Computed values

r2SCAN+D4 with the gap of HSE06, with independent particles run on Li4Cu2Te3 (P-3m1) finished: extinction coefficient k of the film at 248 nm = 1.02, film refractive index at 248 nm = 2.86
PBEsol run on Rb₂Zn₂P₂Cl (118) surface (I4/mmm) finished: specific surface energy = 0.29 J/m²
r2SCAN+rVV10 run on ordered SnTe₀.₇₅Se₀.₂₅ (Pm) finished: modulus of rigidity = 17 GPa, Young modulus = 42 GPa
r2SCAN run on SrPtBi (F-43m) finished: width of the transparency window above the lowest plasmon = 0.00 eV, width of the photon-energy interval showing hyperbolic behaviour = 0.00 eV, CIELAB chroma C*ab = 13, L* colour parameter = 70, a* value = -4, CIELAB b* = -12